Computed values

crystal & space group & system & functional & remark & result \\
\hline
gas-phase dissociative ionization e⁻ + RuCpH(CO) → RuCpH⁺ + CO + 2 e⁻ & - & - & r²SCAN-D4//ωB97X-D3(BJ) & not checked against measurements & 0 K thermochemical threshold energy 9.54 eV \\
zinc oxide & - & bismuth substitutional on zinc, most stable geometry for each charge state & HSE06 hybrid DFT & not checked against measurements & (+2/+3) defect level above the top of the valence band 0.09 eV; shift per unit pressure of the (+3/+2) defect level measured from the valence band edge, ET − EV -37 meV/GPa; ∂(E_CBM − ε(+3/+2))/∂P 53 meV/GPa \\
barium fluoride & No. 225 & brittle cleavage parallel to the (111) crystallographic plane, fluorite structure, cleaved between atomic layers 1.79 Å apart, both surfaces F-terminated & HSE06 on r²SCAN geometries & not checked against measurements & relaxed work of separation W_sep in the 1×1 surface cell (both surfaces combined) 0.582 J/m^2 \\
single Pd atom on free-standing monolayer 1H-MoTe2 with one Te of the top layer substituted by O & - & - & rev-vdW-DF2 on r²SCAN+rVV10 geometries & not checked against measurements & penetration barrier from above, relative to the landing site 1.23 eV; through-sheet diffusion barrier from below, starting at the landing site 1.42 eV \\
a-In–Ga–Zn–O with cation ratio In:Ga:Zn = 10:1:1 & - & O atom (bonded to 3 In and 1 Zn; 3.06 Å from the defect) at an O vacancy holding two H (charge 0; as two H on metals; the missing O was bonded to 4 In; nearest metals In at 2.1 Å, In at 2.2 Å, In at 2.3 Å, In at 2.3 Å and In at 3.4 Å) & r2SCAN meta-GGA & such values missed their lab check; a learned potential made the glass & ¹⁷O QCC (C_Q) 2.54 MHz; quadrupolar asymmetry parameter ηQ 0.36 \\
a-Ga-Zn-O (cation ratio Ga:Zn = 2:1) & - & Zn atom (neighbours O at 1.93, 1.95, 1.99 and 2.01 Å; nearest metal Zn at 2.86 Å; 4.47 Å from the defect) at an O vacancy holding two H (charge +1; as two H on metals; the missing O was bonded to 2 Ga and 1 Zn; nearest metals Zn at 1.8 Å, Ga at 1.9 Å, Ga at 2.2 Å, Ga at 3.0 Å and Ga at 3.3 Å) & LAK on r²SCAN geometries & a learned potential made the glass; the structure isn't a minimum in HSE06; the isotropic part lacks core polarization; this form is never the stable one in HSE06 & ⁶⁷Zn isotropic hf coupling -5.3 MHz; smallest-magnitude ⁶⁷Zn A-tensor principal component -1.7 MHz; ⁶⁷Zn hyperfine principal value (intermediate in magnitude) -6.0 MHz; zinc-67 principal hyperfine parameter A of largest magnitude -8.3 MHz \\
gadolinium-doped HfO2 in the polar Pca2_1 phase, Gd on 12.5% of cation sites with compensating V_O on 3.12% of O sites & - & σ = 0, Hf28Gd4O62 SQS (one configuration), lowest path found for P reversal of 32 f.u., no constraint on the path & r²SCAN+rVV10 & not checked against measurements; the saddle is unconfirmed & transition-state energy for polarization switching, relative to the initial polar state 40.0 meV per formula unit \\
niobium phosphide & No. 109 & unsupported (112) film with a thickness of 1.09 nm, made, 10-atomic-layer slab, asymmetrically terminated, topmost layer Nb & PBEsol on rescaled r²SCAN geometries & functionals differ widely on its moments & max. site magnetic moment 0.00 μ_B \\
a-In–Ga–Zn–O with cation ratio In:Ga:Zn = 1:2:1 & - & O atom (bonded to 1 In and 2 Ga; 2.68 Å from the defect) at an O vacancy holding two H (charge 0; as two H on metals; the missing O was bonded to 1 In, 2 Ga and 1 Zn; nearest metals Zn at 1.9 Å, Ga at 2.0 Å, In at 2.2 Å, Ga at 3.0 Å and Ga at 3.2 Å) & LAK on r²SCAN geometries & such values missed their lab check; a learned potential made the glass; includes a lasting rearrangement of the glass & ¹⁷O QCC (C_Q) 5.10 MHz \\
oxygen-doped wurtzite Ga0.75Sc0.25N (6.25% of the anion sites) with 2.08% compensating cation vacancies & - & zero stress, one Ga35Sc12N45O3 SQS supercell, coherent switching path through the planar layered-hexagonal structure & r2SCAN meta-GGA & the same calculation in r2SCAN+rVV10 missed its lab check; real films switch at far lower fields & intrinsic Ec from the steepest slope of the path (forward) 25.2 MV/cm; backward-switching intrinsic Ec, from the steepest gradient of the energy–polarization path 24.5 MV/cm \\
cubic diamond (carbon) & - & rhenium on a lattice site, q = -1, no scattering by free electrons or holes & r²SCAN + T-matrix and Boltzmann transport & this method missed its lab check on dopants that give free carriers & lattice heat conductivity for 1 × 10¹⁷ defects per cubic centimetre at 300 K 2310 W m⁻¹ K⁻¹; κL at 300 K with 1 × 10¹⁸ defects/cm³ 2130 W m⁻¹ K⁻¹; κph (T = 300 K, n_def = 1 × 10¹⁹ cm⁻³) 1410 W m⁻¹ K⁻¹; lattice thermal conductivity (LTC) with 1 × 10^20 defects/cm^3 at T = 300 K 430 W m⁻¹ K⁻¹ \\
wurtzite-structure GaN with an overall cation-site Sc fraction of 41.7% and the dopants placed only in every other basal plane & - & free of stress, Ga28Sc20N48 per cell, coherent 180° polarization switching through the hexagonal layered form & r²SCAN+rVV10 & this method missed its lab check; real films switch at far lower fields & intrinsic Ec from the steepest slope of the path (forward) 18.3 MV/cm; backward-switching intrinsic Ec, from the steepest gradient of the energy–polarization path 18.3 MV/cm \\
amorphous Al2O3 with 7.2 OH per nm² & - & reaction [C5H7O2]* + Ru(tmm)(CO)3 → [C5H7O2]Ru(tmm)(CO)2* + CO (Ru(tmm)(CO)3 = tricarbonyl(trimethylenemethane)ruthenium) at a full inhibitor layer of acetylacetone (enol) (bound by Hacac + OH* → C5H7O2* + H2O; 3.6 per nm²), less one molecule per cell,, 1.11 nm² cell, gas at 10 Pa & transition-state theory on r²SCAN+rVV10 & not checked against measurements; an unconfirmed saddle; one patch of a glass that a learned potential made; the slab has a lower form; with estimated vibrations & lg(r_net / s⁻¹) per site, competing pathways excluded, T = 150 °C -19.4; lg(r_net / s⁻¹) per site, competing pathways excluded, T = 250 °C -16.0; lg(r_net / s⁻¹) per site, competing pathways excluded, T = 350 °C -13.7 \\
activated complex in the gas-phase protolytic reaction between MoF5 and HI that yields MoF4I and HF & - & on the doublet potential energy surface & ωB97X-D3(BJ) & - & incipient H–F bond distance 1.34 angstrom; Mayer bond order of the forming H-F bond 0.26 \\
gaseous MnBr⁻ & - & sextet, anion of: manganese monobromide & ωB97X-D3(BJ) & - & Mn–Br separation 2.568 angstrom \\
wurtzite ZnO with Li on 8.33% of the cation sites and compensating vacancies on 4.17% of the O sites & - & stress-free, one quasi-random Zn44Li4O46 cell & r²SCAN+rVV10 & - & CN_eff(Zn) 3.9; average length of bonds to Zn 1.958 angstrom; CN_eff(Li) 3.2; average length of bonds to Li 1.888 angstrom; CN_eff(O) 4.0; average length of bonds to O 1.954 angstrom \\
surface reaction MoO2(CH3)Br_ads → MoO2Br_ads + CH3_ads over Mo(321) & - & - & harmonic transition-state theory on optB88-vdW//rev-vdW-DF2 & the same calculation in rev-vdW-DF2 missed its lab check on barriers; further bonds break past the saddle & 200 °C forward rate constant, log10(k/s⁻¹) 9.1; 300 °C forward rate constant, log10(k/s⁻¹) 9.8; 400 °C forward rate constant, log10(k/s⁻¹) 10.3; common logarithm of the rate constant of the back reaction in s⁻¹ per site, at 300 °C and unit coverages 2.7 \\
titanium monosilicide & No. 62 & silicon self-interstitial & r²SCAN + transition-state theory with r²SCAN vibrations & this method missed its lab check on diffusion in compounds & log10 of the defect diffusion coefficient along the a axis in cm²/s at 300 °C -8.3 \\
clean (-111) surface of monoclinic HfO2 & - & ordered monolayer of the thiol C12H26S (R-SH → RS* + H*, R = dodecyl, H* on a surface anion) & optB88-vdW on rev-vdW-DF2 geometries & not checked against measurements; a small difference, which magnifies errors; at one density or more, protons moved, so the layer isn't quite the equation's product & differential reaction energy per molecule from 2.29 to 4.58 molecules/nm² (negative = favorable) -2.2 eV \\
gaseous GaMe(NiPr2) & - & name: (diisopropylamido)(methyl)gallium & binary-encounter-Bethe (BEB) theory on Hartree-Fock orbitals with an ωB97M-V threshold & not checked against measurements & total electron-impact ionization cross section at 50 eV 22.5 Å²; total electron-impact ionization cross section at 70 eV 24.0 Å²; total electron-impact ionization cross section at 100 eV 23.4 Å²; total electron-impact ionization cross section at 200 eV 18.7 Å²; total electron-impact ionization cross section at 500 eV 11.1 Å²; total electron-impact ionization cross section at 1000 eV 6.83 Å² \\
the aqueous conversion of [VO(C2O4)(OH)(H2O)2] (distorted octahedral, singlet, ligand bound by 2 carboxyl O) to [VO(C2O4)(OH)(H2O)] (trigonal bipyramidal, singlet, ligand bound by 2 carboxyl O) & - & balanced by liquid water; ligand, in any protonation state: oxalate & LC-ωPBE-D3(BJ)/SMD//B3LYP-D4 with no outer waters & not checked against measurements & standard Gibbs free energy change at 25 °C -3.8 kJ/mol \\
clean (111) face of CoSi2 exposing a Si-Co-Si triple layer & - & inhibitor layer of butanethiol (bound by BuSH → C4H9S* + H*), 1.10 nm² supercell & optB88-vdW//r²SCAN+rVV10 & r2SCAN+rVV10 missed its lab check on layers' densities and losses & saturation density of molecules, until sites are exhausted or further molecules bind over 1.1 eV more weakly than the first 4.6 molecules per nm² \\
Sc3Ni2Si3 & Cmcm & r2SCAN structure, axes a < b < c & r²SCAN + Boltzmann transport with a constant mean free path & this method missed its lab check & ordinary Hall coefficient for B ∥ a and ωcτ ≪ 1 at 295 K (RH < 0 for electrons) -3.73 ×10⁻¹⁰ m³/C; ordinary RH at 295 K (H ∥ b, low-field limit, negative if electron-like) 5.41 ×10⁻¹⁰ m³/C; low-field ordinary Hall coefficient RH at 295 K for B ∥ c 8.55 ×10⁻¹⁰ m³/C; direction-averaged ordinary low-field Hall coefficient RH at 295 K (negative for electrons) 3.41 ×10⁻¹⁰ m³/C \\
zinc-blende boron phosphide & - & silicon substitutional on phosphorus, q = -1, no scattering by free electrons or holes & HSE06 (partly with r²SCAN force constants) + T-matrix and Boltzmann transport & the same calculation in r2SCAN missed its lab check on dopants that give free carriers; the change in the bonds probably reaches beyond the atoms calculated & concentration of defects at which the phonon thermal conductivity at 300 K falls by 10% 1.5e+20 cm^-3 \\